Calculated properties

Ru substituting for Al at the Σ5 (310)[001] symmetric tilt grain boundary in CsCl-type NiAl, most stable site, one solute atom per 0.78 nm² | r2SCAN | shortest Ru-Al distance from the solute: 2.38 Å | shortest Ru-Ni distance from the solute: 2.57 Å | Bader charge of the Ru solute: -1.46 e | Hirshfeld magnetic moment of the Ru solute: 0.00 μB | Voronoi volume of the Ru solute: 13.3 Å³
Ru_Al at the Σ5 (210)[001] STGB in L1₂ Al3Sc, preferred segregation site, areal solute density 1/1.12 nm⁻² | r2SCAN | shortest Ru-Al distance from the solute: 2.44 Å | shortest Ru-Sc distance from the solute: 3.00 Å | Voronoi volume of the Ru solute: 16.7 Å³